Cu2SiTe3 (Cc) was studied in HSE06 hybrid DFT, where its calculated least direct gap equals 1.00 eV, its calculated band gap with spin-orbit coupling equals 0.67 eV and its calculated least direct gap with spin-orbit coupling equals 0.80 eV.
Within r2SCAN meta-GGA, CaF8Li2Ru (Cmmm) is found to have a field gradient Vzz (Li) of 0.059 ×10²¹ V/m², a field gradient's asymmetry (Li) of 0.41, a quadrupole coupling size (Li) of 0.057 MHz, a highest NQR line (Li) of 0.029 MHz, a field gradient Vzz (Ca) of 5.45 ×10²¹ V/m² and a field gradient's asymmetry (Ca) of 0.92.